Ba4Sn3O10 (Cmce) / r2SCAN meta-GGA / electron mass (along c) 0.37 m_e / electron mass (along a) 0.40 m_e / electron mass (along b) 0.46 m_e
Mn2Pd5Zn (Pbam) / r2SCAN meta-GGA / magnetic moment 1.12 μB per atom
BaCa2CdCl8 (No. 10) / r2SCAN+rVV10 / electron mass (along b) 0.62 m_e / electron mass (at 21° from [10−1]) 0.65 m_e / electron mass (at 20° from [101]) 0.82 m_e
K2TlRhF6 (No. 225) / r2SCAN meta-GGA / electron density of states mass 11 m_e / effective density of conduction states at 300 K 9e+20 per cm³ / distance to the next conduction band 0.00 eV / hole mass 22 m_e / hole density of states mass 36 m_e / effective density of valence states at 300 K 5.4e+21 per cm³